Computed values

crystal & system & method & remark & result \\
\hline
gaseous bis(acetylacetonato)palladium (Pd(acac)2) & C atom (bonded to 3 H and C; one of 4 alike), single molecule in vacuum & r²SCAN+rVV10 & - & r(C-H) 1.09 Å; bonded C–C distance 1.50 Å \\
pristine (-111) facet of m-ZrO2 & C atom (bonded to H and 2 C) of intact adsorbed hexafluoroacetylacetone (enol), at a coverage of 0.75/nm² & r²SCAN+rVV10 & at best metastable, as a reacted form is lower & r(C-H) 1.08 Å; shortest C–C bond length 1.35 Å; maximum bond distance r_max(C–C) 1.50 Å; z coordinate relative to the highest non-hydrogen atom of the slab without adsorbate 1.9 Å \\
β-Si3N4(0001) slab terminated by 6.0 NH2 and 6.0 NH per square nanometer of surface & C atom (in C4H11NSi; bonded to 2 H, N and C) of the adsorbed product of the step N-SiH2(NEt2)* + H → N-SiH2(NEtCHMe)* + H2 (earlier: SiH2(NEt2)2 binds at N-H and loses NEt2 as HNEt2), at a coverage of 0.67/nm² & r²SCAN+rVV10 & the product may have lower forms & r(C-H) 1.09 Å; r(C-N) 1.46 Å; bonded C–C distance 1.52 Å; z coordinate relative to the highest non-hydrogen atom of the slab without adsorbate 2.5 Å \\
bare Cu(111) surface & C atom (in CH3; bonded to 3 H, and to 3 Cu of the surface; one of 2 alike) of reacted InMe3 (split into CH3In (on Cu) and 2 × CH3 (on Cu)), at a coverage of 1.14/nm² & r²SCAN+rVV10 & other products may be lower & r(C-H) 1.10 Å; closest C–Cu contact distance to the surface 2.18 Å; maximum C–Cu bond distance to the substrate 2.24 Å; z coordinate relative to the highest non-hydrogen atom of the slab without adsorbate 1.7 Å \\
α-cristobalite SiO2(101) with 4.9 single silanols per nm² & C atom (in C10H29N4Ta; bonded to 3 H and C; one of 3 alike) of reacted Ta(NtBu)(NMe2)3 (turned into C10H29N4Ta (with H2 from the slab, on O)), coverage 0.61 per nm² & r²SCAN+rVV10 & other products may be lower & r(C-H) 1.09 Å; bonded C–C distance 1.53 Å; z coordinate relative to the highest non-hydrogen atom of the slab without adsorbate 3.0 Å \\
Mo(110) with one threefold-site O atom per two top-layer Mo atoms (2×1 periodicity) & C atom (in C6H6, which has no bond to the surface; bonded to H and 2 C; one of 6 alike) of reacted (benzene)(1,3-cyclohexadiene)ruthenium (split into C6H8Ru (on Mo and O) and C6H6 (with no bond to the surface)), at a coverage of 0.89/nm² & r²SCAN+rVV10 & other products may be lower & r(C-H) 1.08 Å; shortest C–C bond length 1.39 Å; maximum bond distance r_max(C–C) 1.40 Å; z coordinate relative to the highest non-hydrogen atom of the slab without adsorbate 2.0 Å \\
gaseous tris(cyclopentadienyl)scandium (ScCp3) & C atom (bonded to H, 2 C and Sc; one of 15 alike), isolated molecule & r²SCAN+rVV10 & - & r(C-H) 1.08 Å; shortest C–C bond length 1.41 Å; maximum bond distance r_max(C–C) 1.42 Å; r(C-Sc) 2.52 Å \\
clean α-Al2O3(0001) slab & C atom (bonded to H and 2 C; one of 5 alike) of intact adsorbed MgCp2, at a coverage of 0.73/nm² & r²SCAN+rVV10 & partly dissociated, with a bond stretched by over 18% & r(C-H) 1.08 Å; shortest C–C bond length 1.38 Å; maximum bond distance r_max(C–C) 1.42 Å; z coordinate relative to the highest non-hydrogen atom of the slab without adsorbate 3.0 Å \\
bare (100) face of TiN & C atom (bonded to H, 2 C and Pt) of intact adsorbed Pt(MeCp)Me3, at a coverage of 0.86/nm² & r²SCAN+rVV10 & partly dissociated, with a bond stretched by over 18% & r(C-H) 1.10 Å; shortest C–C bond length 1.46 Å; maximum bond distance r_max(C–C) 1.47 Å; r(C-Pt) 2.19 Å; z coordinate relative to the highest non-hydrogen atom of the slab without adsorbate 3.2 Å \\
bare NiSi(010), in the setting Pnma, whose b is the shortest axis & C atom (in CH3Cl2Si; bonded to 3 H and Si) of reacted SiMeCl3 (split into CH3Cl2Si (on Ni and Si) and Cl (on Si)), coverage 0.89 per nm² & r²SCAN+rVV10 & the thin slab distorts; the surface is metastable, as it has a lower form; other products may be lower & r(C-H) 1.09 Å; r(C-Si) 1.85 Å; z coordinate relative to the highest non-hydrogen atom of the slab without adsorbate 3.6 Å \\
bare Rh(111) surface & C atom (in C4H9S; bonded to 3 H and C) of reacted BuSH (split into C4H9S (on Rh) and H (on Rh)), at a coverage of 1.01/nm² & r²SCAN+rVV10 & other products may be lower & r(C-H) 1.09 Å; bonded C–C distance 1.52 Å; z coordinate relative to the highest non-hydrogen atom of the slab without adsorbate 3.6 Å \\
(0001) face of ruthenium with 25% of its hcp hollows filled by oxygen in a 2×2 superstructure & C atom (bonded to H and 2 C) of intact adsorbed acetylacetone (enol), at a coverage of 0.99/nm² & r²SCAN+rVV10 & - & r(C-H) 1.08 Å; shortest C–C bond length 1.37 Å; maximum bond distance r_max(C–C) 1.42 Å; z coordinate relative to the highest non-hydrogen atom of the slab without adsorbate 3.2 Å \\
clean C54-TiSi2(001) & C atom (bonded to 3 H and C; one of 4 alike) of intact adsorbed SiH2(NEt2)2, at a coverage of 0.64/nm² & r²SCAN+rVV10 & the thin slab distorts; the surface is metastable, as it has a lower form; partly dissociated, with a bond stretched by over 18% & r(C-H) 1.09 Å; bonded C–C distance 1.52 Å; z coordinate relative to the highest non-hydrogen atom of the slab without adsorbate 3.4 Å \\
gaseous tetrakis(diethylamido)zirconium (Zr(NEt2)4) & C atom (bonded to 3 H and C; one of 8 alike), single molecule in vacuum & r²SCAN+rVV10 & - & r(C-H) 1.09 Å; bonded C–C distance 1.53 Å \\
amorphous InGaZnO4 with 6.9 OH per nm² & C atom (bonded to 3 H and Al; C-Al 2.00 Å; one of 2 alike) of intact adsorbed AlMe3, coverage 0.86 per nm² & r²SCAN+rVV10 & one small patch, and a learned potential made the glass; the surface is metastable, as it has a lower form; at best metastable, as a reacted form is lower & r(C-H) 1.10 Å; z coordinate relative to the highest non-hydrogen atom of the slab without adsorbate 1.4 Å \\
bare CoSi2(111), ending in a Si-Co-Si trilayer & C atom (bonded to 2 H, N and C; one of 2 alike) of intact adsorbed HNEt2, coverage 0.91 per nm² & r²SCAN+rVV10 & - & r(C-H) 1.09 Å; r(C-N) 1.50 Å; bonded C–C distance 1.51 Å; z coordinate relative to the highest non-hydrogen atom of the slab without adsorbate 2.6 Å \\